* Sc2P3N7 (space group P-42_1m): DFT-r2SCAN energy above hull 0.0 meV/atom, cohesive energy 5.53 eV/atom, density 3.74 g/cm³
* rhombohedral yttrium oxide chloride: DFT-HSE06 electronic permittivity 3.27, refractive index 1.81, birefringence 0.090, reflectance below the gap 0.083, electronic polarisability 5.92 Å³ per formula unit